We ran hybrid DFT (HSE06) on substitutional arsenic on the silicon site in beta-Si<sub>3</sub>N<sub>4</sub> (charge -2, spin 1/2, about C1 symmetry, nucleus: Si with 4 N at 1.70 to 1.75 Å, 2.7 Å from the atom with the most spin) (remark: this charge is never the stable one) and found that its Voronoi atomic spin population ρ is 0.033 electrons, its integrated s spin density inside the atomic PAW sphere is 0.001 electrons, its integrated p spin density inside the atomic PAW sphere is 0.002 electrons and its N<sub>d</sub>↑ − N<sub>d</sub>↓ in the atom's PAW sphere is 0.008 electrons.
We ran hybrid DFT (HSE06) on a chromium interstitial in diamond cubic Si (charge +1, spin 5/2, about Td symmetry, nucleus: Si with 4 Si at 2.35 to 2.36 Å, 4.53 Å from the atom with the most spin, mean of 12 alike) and found that its Voronoi atomic spin population ρ is 0.007 electrons, its integrated s spin density inside the atomic PAW sphere is 0.001 electrons and its N<sub>d</sub>↑ − N<sub>d</sub>↓ in the atom's PAW sphere is 0.001 electrons.